Calculated properties

hybrid DFT (HSE06) predicts that MgBe2Ta2N4 (R-3m) has a computed E_gap of 1.02 eV.